Compound	Space group	Method	Remark	Result
InTaV$_2$	F-43m	r²SCAN	-	energy of formation 0.14 eV/atom
Bi$_2$Hg$_3$P$_4$	P31m	r2SCAN+rVV10	-	energy of formation 0.14 eV/atom
Ti3CrC	C2/m	r²SCAN	-	largest atomic moment 3.26 μB; magnetisation 0.00 T; size of the spin polarisation at Fermi level 0.00 %; lead of parallel spins over the best other order -522 meV per magnetic atom
Ba3Ru2O7	I4/mmm	r²SCAN	-	bulk modulus 135 GPa
C$_3$SiV$_6$	P2$_1$/m	r²SCAN	-	energy of formation -0.55 eV/atom
Ir$_8$Ni$_8$Sc$_6$Si$_7$	Fm-3m	r²SCAN	-	net moment 0.00 μB/atom
Co$_2$Pd$_{14}$S$_7$	Fmm2	r²SCAN	-	volume 15.5 Å³/atom
BaIrO$_6$Ra$_2$	P-1	r²SCAN	the magnetic order is undecided	net moment 0.06 μB/atom